DFT results

| Compound | Space group | Case | Functional | Remark | Result |
|---|---|---|---|---|---|
| a 2-atom Mo cluster on α-cristobalite SiO2(101) with 4.9 Si-CH3 per nm² | - | unreacted with the surface | HSE06+D3(BJ)//r²SCAN+rVV10 | the same calculation in r2SCAN+rVV10 missed its lab check; rests on an intact structure that is metastable against reacting with the surface; the flat form isn't level | energy of the heaped or upright form less the flat-lying form -0.16 eV |
| (Mg, Zr)-codoped w-AlN with Mg on 16.7% and Zr on 16.7% of cation sites | - | relaxed lattice parameters and positions (zero stress), one Al32Mg8Zr8N48 SQS, no configurational averaging | DFT (r2SCAN) | the same calculation in r2SCAN+rVV10 missed its lab check | εxx^∞ (x ⊥ c) 4.91; out-of-plane optical dielectric constant (parallel to c) 5.12 |
| H_i in a-InGaZnO4 (quench rate 270 K/ps) | - | site-averaged, Fermi level at the conduction band minimum (n-type limit), ½H2 reference | DFT (r2SCAN) | a learned potential made the glass; not checked against measurements | defect formation energy, q = +1 -0.88 eV; ΔEf for q = -1, considering only hydridic H for q = -1 1.03 eV |
| vitreous TiO2 | - | reaction Ti-O + HF → Ti-F + H-O of one molecule with one Ti-O bond, lowest of all such bonds tested | rev-vdW-DF2 on r²SCAN+rVV10 geometries | barely checked against measurements; a learned potential made the glass; probably about 0.2 eV too low, to judge by coupled cluster on molecules; the search is unsure in glasses with a metal; the molecule may have easier ways to react; the attacked bond doesn't fully break; the energy may include a settling of the glass | transition-state energy relative to the gas-phase molecule and pristine glass 0.00 eV |
| AlMe2(OiPr) adsorbed on Si(100)-(2×1), with one H on each dimer atom | - | coverage 0.85 per nm², reacted: its O on 1 Si, its Al on 1 Si, inserted into a surface bond, and in the surface 1 Si-Si bond opened | rev-vdW-DF2//r²SCAN+rVV10 | not checked against measurements; counts from the monomer, though the vapour can be largely dimers; other products may be lower | energy change on reactive adsorption of the gas-phase molecule (negative if exothermic) -0.91 eV |
| intermetallic IrAl | Pm-3m, no. 221 | suspended 0.57 nm diameter [111]-oriented nanowire, 10 atoms/cell, cell formula Al5Ir5, 300 K, I ∥ wire axis | PBEsol on rescaled r²SCAN geometries | not checked against measurements; gapped, so only thermal carriers conduct and the value is very unsure | ballistic conductance 0.888 G₀; Sharvin conductance per unit cross section GSh/A 0.266 ×10¹⁵ S/m²; ballistic conductance per unit area relative to bulk 0.820; conductivity relative to bulk at the same constant relaxation time 0.195 |
| gaseous Sc(C7H9O2)3 (C7H9O2 has SMILES CC(=O)C1=C([O-])CCC1) | - | from the crystal with space group P21/c, 4 formula units per primitive cell, hypothetical packing copied from the Al analogue | rev-vdW-DF2 | - | permanent electric dipole moment (μ) 0.76 D; average length of the Sc–O bonds 2.107 Å |
| the gas-phase dissociative ionization e⁻ + LuI3 → LuI2⁺ + I + 2 e⁻ | - | - | ωB97M-V//ωB97X-D3(BJ) | not checked against measurements | thermodynamic threshold energy at 0 K 10.52 eV |
| O interstitial in 3:2:1 (In:Ga:Zn) amorphous In-Ga-Zn oxide | - | at a site where it rests at charge 0 as a peroxide ion, with O bonded to In at 2.35 Å, In at 2.38 Å, In at 2.44 Å, and O bonded to In at 2.13 Å, In at 2.17 Å, In at 2.43 Å | HSE06 (relaxed in HSE06) | a learned potential made the glass; not checked against measurements, and a related check on crystals missed; one site in one model | (-1/0) level's depth below the conduction band minimum 1.06 eV; (-2/-1) level's depth below the conduction band minimum 1.14 eV; (-2/0) level relative to the valence band maximum 1.39 eV; acceptor ionization energy (-1/0) 1.43 eV; (-2/-1) level relative to the valence band maximum 1.35 eV |
| (001) TiO2/SiO2 SL (anatase) | - | 1 and 1 cation planes in turn, stress-free, space group I-4m2, the ideal anatase cell's axes a ≤ b, single domain at 0 K and fixed strain | DFT (PBEsol) | the same calculation in r2SCAN+rVV10 missed its lab check | average static dielectric constant 14.6; out-of-plane εs 11.9; static εr (E ∥ a) 15.9; static εr along b 15.9; zero-frequency relative permittivity for E ∥ c 11.9 |
| reaction Ru(Cp)* + H* → Ru* + CpH* on Ru(10-15) | - | - | harmonic transition-state theory on optB88-vdW//rev-vdW-DF2 | the same calculation in rev-vdW-DF2 missed its lab check on barriers; the saddle is only one stage's, and another may be higher; the barrier may be far too high, as the path may not begin at the reactant's lowest pose; DFT didn't follow the whole path | common logarithm of the rate constant of the forward reaction in s⁻¹ per site, at 200 °C and unit coverages -4.2; common logarithm of the rate constant of the forward reaction in s⁻¹ per site, at 300 °C and unit coverages -1.2; common logarithm of the rate constant of the forward reaction in s⁻¹ per site, at 400 °C and unit coverages 0.9; base-10 logarithm of the per-site reverse rate constant in s⁻¹ at 300 °C and unit coverages 6.1 |
| aqueous cleavage of the Si-H bond of Si(SiH3)(NH2)(OH)-H (a cluster model of silicon with nitrogen) by F⁻ | - | 3 extra explicit H2O, [etchant] = 1 M, associative alternative to the lowest pathway found | ωB97M-V/C-PCM//B3LYP-D4 | this method missed its lab check | ΔG‡(25 °C, largest rise from reactants or any earlier minimum) 79.3 kJ mol⁻¹ |
| gas-phase ion-pair formation e⁻ + In(allyl)Me2 → In(allyl)Me⁺ + CH3⁻ + e⁻ | - | - | r²SCAN-D4//ωB97X-D3(BJ) | not checked against measurements | thermodynamic threshold energy at 0 K 8.48 eV |
| reaction of HF with Si(OH)3–OSiH3 (model compound for SiO2) that cleaves the Si–O linkage in aqueous solution | - | 1 further explicit water, etchant at 1 mol/L, associative path | LC-ωPBE-D3(BJ)/SMD//B3LYP-D4 | this method missed its lab check | G(reactant complex) − G(separated reactants) at 25 °C 21.2 kJ mol⁻¹; G_rel of the 1st TS (Si–F formation with 2-fold H transfer, 25 °C, separated reactants as reference) 78.0 kJ mol⁻¹; relative free energy ΔG of the adduct IM1 at 25 °C (separated reactants taken as zero) 26.7 kJ mol⁻¹; free energy of the second transition state (2 hydrogen transfers) with respect to the isolated reactants at 25 °C 68.3 kJ mol⁻¹; Gibbs free energy of the second intermediate (adduct) relative to the separated reactants at 25 °C 41.9 kJ mol⁻¹; Gibbs free energy of the product complex relative to the separated reactants at 25 °C 14.1 kJ mol⁻¹ |
| free-standing (100) film of 5 cation layers cut from body-centred tetragonal (P42/mnm) AlN | - | clean slab, indexed to a 5.3 × 5.3 × 3.1 Å bulk cell | r²SCAN+rVV10 | not checked against measurements; the k-mesh can miss a band edge | IP (average of both sides) 5.84 eV; electron affinity averaged over both surfaces 2.14 eV; computed bandgap energy (counting any surface states) 3.70 eV |
| gaseous Ag(guan) | - | guan: N,N'-diisopropyl-2-dimethylamidoguanidinato | ωB97M-V//PBE0-D3(BJ) | - | ground-state spin multiplicity 1 |
| polar orthorhombic HfO2 | Pca21, no. 29 | nearest-neighbor F(O)–v(O) pair, ground-state configuration in each charge state | DD-r²SCAN | not checked against measurements | relaxation volume for q = -1, EF at the VBM 1.1 Å^3; relaxation volume (charge state -1, electron reservoir at the CBM) -0.7 Å^3; dE_f/dε_∥ ((001) biaxial strain, tension positive, charge state -1, EF = E_VBM) -5 meV/%; slope of defect formation energy vs. tensile strain, uniaxial stress along [100], charge -1, Fermi level at the valence band edge 22 meV/% |
| Al vacancy on Al-terminated Cmmm Al2Ti(110) | - | ideally cleaved at the most stable terminating plane, a shorter than b | RPBE | the same calculation in r2SCAN missed its lab check on pure metals' adatoms; uses lower magnetic states in which it wasn't relaxed; this ideal face wouldn't be stable in equilibrium | migration barrier parallel to [001] 0.32 eV; sum of formation and migration energies for diffusion along [001], stoichiometric composition at 300 °C 0.47 eV; migration barrier perpendicular to [001] 1.47 eV; sum of formation and migration energies for diffusion across [001], stoichiometric composition at 300 °C 1.63 eV |
| gas-phase reaction SnH3(OMe) → SnH2 + MeOH | - | - | CCSD(T)//PBE0-D3(BJ) | not checked against measurements | ΔH‡ (298 K), one step 191.2 kJ mol⁻¹ |
| 8-layer MoS2 with AbA BcB CaC AbA BcB CaC AbA BcB stacking | - | stacking order: bottom → top, anions: uppercase | r²SCAN+rVV10 | not checked against measurements | interlayer adhesion energy per interface 22.23 meV/Å² |
| single N-for-O substitution in an amorphous oxide with cation composition In:Ga:Zn = 2:1:2 | - | original O-site coordination: Ga, Zn and In at 1.80, 1.96 and 2.10 Å, respectively | hybrid DFT (HSE06) | a learned potential made the glass; not checked against measurements, and a related check on crystals missed; a single hole may be bound too weakly; one site in one model | effective electron–electron correlation energy U 0.68 eV |
| O interstitial in 3:1:1 (In:Ga:Zn) amorphous In-Ga-Zn oxide | - | at a site where it rests at charge 0 as a peroxide ion, with O bonded to In at 2.16 Å, In at 2.19 Å, and O bonded to In at 2.16 Å, In at 2.19 Å, Zn at 2.48 Å | DD-PBE0 | a learned potential made the glass; not checked against measurements, and a related check on crystals missed; one site in one model | (-2/0) level's depth below the conduction band minimum 0.97 eV; (-2/0) level relative to the valence band maximum 1.93 eV |
| the 180° domain wall on (010) in polar orthorhombic (Pca21) ZrO2 | - | with the tetragonal pattern reversed and the polar layers in register, which is locally Pbca, at -2% biaxial strain across the polar axis | DFT (r2SCAN) | not checked against measurements | ΔP across the wall, with O crossing the cation plane 130.9 μC cm⁻² |
| gaseous Ga(NCO)3⁺ | - | doublet, cation of: tris(isocyanato)gallium | ωB97X-D3(BJ) | - | minimum center–ligand bond length r(Ga–N) 1.761 Å; longest center-to-ligand Ga–N distance 2.004 Å; smallest N–Ga–N valence angle 102 °; max. bond angle N-Ga-N 155 ° |